DFT results

orthorhombic LaIrGa2 in Cmcm by BEEF-vdW (remark: doubtful: it includes the strain energy of another functional's geometry) -> energy of formation -0.71 eV per atom
trigonal ordered ZnSe0.8Te0.2 in P3m1 by HSE06 hybrid DFT -> calculated band gap 1.50 eV
LaYCN2O2 in P3m1 by LAK -> energy of formation -2.44 eV per atom
hexagonal CsPuCO5 in P63/mmc by DFT (PBEsol) -> elastic Debye temperature 248.8 K
C10H6Al2F4N4 in C2/m by rVV10 -> mean electron mass 3.24 electron masses
cubic TlNiF3 in Pm-3m, on the lattice of TlPdF3 by r2SCAN meta-GGA -> shear modulus (Hill average) 25.55 GPa, Young's modulus (Hill average) 64.57 GPa, elastic constant C11 71.00 GPa, elastic constant C12 32.82 GPa, elastic constant C44 31.05 GPa, largest spin moment on one atom 1.810 μB
monoclinic Ga4NAs3 in Cm, at 10 GPa by DFT (PBEsol) -> volume 17.6 Å³ per atom
CaGaAsO in P63mc by DFT (PBEsol) -> calculated band gap 1.62 eV
monoclinic WNb3S7Te in Pm, +2.4% biaxial strain in the (001) plane by v2-sregTM -> density of states within about 0.4 eV of the Fermi level 0.581 states/eV per atom
monoclinic AgHg2InS4 in Cm by TASK -> calculated smallest direct gap 0.571 eV
hexagonal YZnIn in P-62m by AM05 (remark: doubtful: it includes the strain energy of another functional's geometry) -> energy of formation -0.44 eV per atom
InSO3H in P-1, on the lattice of InSeO3H by DD-r2SCANH -> calculated band gap 3.48 eV
monoclinic Pb4Zn2N2AsP in Pm by HSE06 hybrid DFT -> mean distance from the Pb site to its first shell of neighbours 2.506 Å
C7H3F2N in P21/m, at 3 GPa by rVV10 (remark: without LO-TO splitting) -> top optical phonon 3199 cm⁻¹
monoclinic CoNiAgSb4 in C2/m, +0.5% biaxial strain in the (010) plane by r2SCAN meta-GGA -> lattice constant a 18.80 Å, lattice constant b 4.201 Å, lattice constant c 7.383 Å, density 8.183 g/cm³, mean distance to the nearest neighbour 2.641 Å, shortest distance from Co to its first shell of neighbours 2.571 Å
Zr5SSe9 in P3m1 by r2SCAN+D3(BJ) -> density 5.260 g/cm³, mean distance to the nearest neighbour 2.672 Å, lattice constant a 3.773 Å, lattice constant c 30.69 Å, mean distance from the Zr site to its 6 nearest neighbours 2.676 Å
orthorhombic Ir4PdNi in Amm2 by DFT (PBEsol) -> energy of formation 0.10 eV per atom
tetragonal Cu2CdHfSe4 in I-42m, +0.5% uniaxial strain along [001] by HSE06 hybrid DFT -> calculated band gap 2.04 eV
V2W2S7Te in P3m1 by DFT-LDA -> net moment 0.04 μB per atom
tetragonal Ge2OF2 in P42/nmc by SevenNet-l3i5 (machine-learned potential) (remark: doubtful: it relaxed to a cell whose proportions differ from the given one's by over 8%) -> bulk modulus 18 GPa
1T-VSe2, at 0.5 GPa by MS-PBEl -> density of states within about 0.2 eV of the Fermi level 0.506 states/eV per atom, mean Fermi velocity 1.977 10⁵ m/s, spin polarisation near the Fermi level 79.93 %, largest spin moment on one atom 1.308 μB
monoclinic ordered Al0.5In0.5P0.5Sb0.5 in Pm, on the lattice of AlGaPSb by HSE06 hybrid DFT -> calculated band gap 0.80 eV
orthorhombic GaB3N4 in Imm2, at 4 GPa by r2SCAN+D3(BJ) -> mean electron mass 0.47 electron masses
hexagonal Mn3S2Se in P63mc by DFT-LDA (remark: doubtful: it includes the strain energy of another functional's geometry) -> energy of formation 0.01 eV per atom
Cu3NiTe4 in P-43m, on the lattice of Cu3ZnTe4 by r2SCAN meta-GGA -> mean distance to the nearest neighbour 2.530 Å, mean distance from the Ni site to its 10 nearest neighbours 2.760 Å
H-phase Ti2AlN by DFT (PBEsol) -> volume 12.9 Å³ per atom
rhombohedral Ta5W3 in R32 by CHGNet 0.3.0 (machine-learned potential) -> volume 17.7 Å³ per atom
tetragonal Hf4WN4 in I4/m by MACE-MPA-0 (machine-learned potential) -> bulk modulus 246 GPa
trigonal Hf2ZrSiC4 in P3m1, P3m1 order with 30% unlike pairs by HSE06 hybrid DFT -> calculated band gap 1.77 eV
orthorhombic In5N2Sb3 in Imm2, +0.8% uniaxial strain along [010] by DFT-LDA -> density of states within about 0.2 eV of the Fermi level 0.255 states/eV per atom
rhombohedral CrTi5HfN7 in R3m by PET-OMat-S (machine-learned potential) -> energy of formation -1.59 eV per atom
BiAsTe in Pnma by DFT (PBEsol) -> shear modulus (Hill average) 23.77 GPa, Young's modulus (Hill average) 58.36 GPa, Poisson's ratio (Hill average) 0.228, longitudinal speed of sound in a polycrystal 2.898 km/s, transverse speed of sound in a polycrystal 1.721 km/s, elastic Debye temperature 186.0 K